Formula; Case; Method; Remark; Result
the reaction MoO2Cl2* → MoO2Cl* + Cl* on Mo(110) precovered with 14.3 Al per nm²; 1.12 nm² cell; r2SCAN+rVV10//rev-vdW-DF2; "the same calculation in rev-vdW-DF2 missed its lab check on clean surfaces' barriers; it may split as it lands"; activation energy from the adsorbed reactant 0.77 eV
H-elimination step cyclo[C(CHCH3)CHCHCHCH]* → cyclo[C(CCH3)CHCHCHCH]* + H* on a CoSi2(110) slab with Co/Si termination; -; optB88-vdW//rev-vdW-DF2; the same calculation in rev-vdW-DF2 missed its lab check; "activation energy from the adsorbed reactant 1.19 eV; transition-state energy referenced to the vapor-phase reactant -0.96 eV"
the reaction Ni(CH2CHCH2)2* → Ni(CH2CHCH2)* + CH2CHCH2* on Ni/Si-terminated NiSi(111) precovered with 5.2 CH3 per nm²; 1.16 nm² cell; r2SCAN+rVV10//rev-vdW-DF2; "the same calculation in rev-vdW-DF2 missed its lab check on clean surfaces' barriers; the saddle has no imaginary mode on a rigid slab; the surface itself rearranges; the layer rearranges into a higher form than its reference, and a lower one may exist; getting through the layer probably has a higher barrier; the saddle is mainly another motion than the bond's breaking"; "activation energy from the adsorbed reactant 0.21 eV; transition-state energy referenced to the vapor-phase reactant -0.34 eV"
the reaction N2H4* → 2 NH2* on Ru(0001) precovered with 9.8 CO per nm²; 1.02 nm² cell; RPBE//rev-vdW-DF2; -; "activation energy from the adsorbed reactant 0.85 eV; transition-state energy relative to the separately adsorbed products 1.89 eV; change in transition-state energy from the clean surface, with both energies relative to the gas 0.54 eV"
fragmentation of surface-bound SiH3N(C(CH3)(NCH(CH3)2))(CH(CH3)2) into the adsorbates N,N'-diisopropylacetamidinate and SiH3 on the cobalt/silicon-terminated (100) face of CoSi; iPr-amd: N,N'-diisopropylacetamidinate; optB88-vdW//rev-vdW-DF2; "the same calculation in rev-vdW-DF2 missed its lab check; a lower, chelated state may have been missed; a lower path, on which other bonds change too, may exist; it probably has a faster way to split"; activation energy from the adsorbed reactant 1.65 eV
*CF3 → *CF2 + *F over Rh(100); -; RPBE//rev-vdW-DF2; -; activation energy from the adsorbed reactant 0.41 eV
reaction Al(C2H5)2(Cp)* → Al(C2H5)2* + (Cp)* on Al/Cu-terminated θ-CuAl2(101); -; optB88-vdW//rev-vdW-DF2; the same calculation in rev-vdW-DF2 missed its lab check; "activation energy from the adsorbed reactant 0.36 eV; transition-state energy referenced to the vapor-phase reactant -1.08 eV"
reaction Al(Me-amd)(C2H5)2* → Al(Me-amd)(C2H5)* + C2H5* on Al-terminated NiAl(100); Me-amd: N,N'-dimethylacetamidinate; RPBE//rev-vdW-DF2; a bond is so stretched that an adsorbate may be little more than its pieces; activation energy from the adsorbed reactant 0.45 eV
AlClF2(ads) → AlF2(ads) + Cl(ads) on Al-terminated Ni2Al3(10-11); -; optB88-vdW//rev-vdW-DF2; the same calculation in rev-vdW-DF2 missed its lab check; "activation energy from the adsorbed reactant 0.46 eV; transition-state energy referenced to the vapor-phase reactant -2.23 eV"
*C2H6 → *C2H5 + *H over Ir(100); -; r2SCAN+rVV10//rev-vdW-DF2; the same calculation in rev-vdW-DF2 missed its lab check; "activation energy from the adsorbed reactant 0.23 eV; transition-state energy referenced to the vapor-phase reactant -0.17 eV"
reaction Al(CH3)(Cp)* → Al(CH3)* + (Cp)* on Al/Ru-terminated RuAl(110); -; rev-vdW-DF2; "this method missed its lab check; an adsorbate's ring lies on the surface, and has nearly left its metal"; activation energy from the adsorbed reactant 0.11 eV
fragmentation of surface-bound SiH3CH3 into CH3 and SiH3 adsorbates on Si-terminated TaSi2(10-12) after preadsorption of 15.7 × 10¹⁴ F atoms/cm²; slab cell with a surface area of 1.53 nm²; rev-vdW-DF2; "this method missed its lab check on clean surfaces' barriers; the surface itself rearranges; the layer rearranges into a lower form than its reference; the layer has a lower arrangement that the search missed; the barrier may be too high, as the path starts above the reactants' lowest state; counts from the reactant's rearranged layer; the top may be too high, as its layer is in a higher form than the reactant's; the search may have missed a lower arrangement of the layer; may include a further rebuilding of the surface"; activation energy from the adsorbed reactant 1.63 eV
Si3H8(ads) → SiH3SiH2SiH2(ads) + H(ads) on WSi2(112) (tetragonal, Si termination, O precoverage 12.9 nm⁻²); slab cell with a surface area of 1.24 nm²; RPBE//rev-vdW-DF2; "the surface itself rearranges; it may split as it lands; may include a further rebuilding of the surface; the reactant is unbound in this method, so this means little"; activation energy from the adsorbed reactant 1.36 eV
reaction SiH3N(CH3)2* → N(CH3)2* + SiH3* on Si-terminated MnP-type RhSi(011) (axes b < a < c) precovered with 3.8 N(CH3)2 per nm²; slab cell with a surface area of 1.58 nm²; r2SCAN+rVV10//rev-vdW-DF2; "the same calculation in rev-vdW-DF2 missed its lab check on clean surfaces' barriers; an adsorbed state may be short-lived; it may split as it lands; the layer rearranges into a higher form than its reference, and a lower one may exist; only an estimate, as no saddle converged"; activation energy from the adsorbed reactant 0.09 eV
I transfer from adsorbed SiBr2I to the Mo/Si-terminated tetragonal MoSi2(110) surface to give SiBr2* and I*; -; r2SCAN+rVV10//rev-vdW-DF2; "the same calculation in rev-vdW-DF2 missed its lab check; further bonds break past the saddle"; activation energy from the adsorbed reactant 0.18 eV
reaction TiI4* → TiI3* + I* on Al-terminated Al3Ti(110) precovered with 3.6 CH3CH(CH2)CH3 per nm²; slab cell with a surface area of 1.4 nm²; optB88-vdW//rev-vdW-DF2; "the same calculation in rev-vdW-DF2 missed its lab check on clean surfaces' barriers; it may split as it lands"; activation energy from the adsorbed reactant 0.98 eV
reaction Al(C2H5)2(EtCp)* → Al(C2H5)2* + (EtCp)* on Al/Co-terminated CoAl(110); -; rev-vdW-DF2; "this method missed its lab check; an adsorbate's ring lies on the surface, and has nearly left its metal"; activation energy from the adsorbed reactant 0.60 eV